[DFT-r2SCAN] gamma′-TaCo₃, strontium-for-tantalum substitution (SrTa), 1-in-8 replacement: energy of substitution = 5.5 eV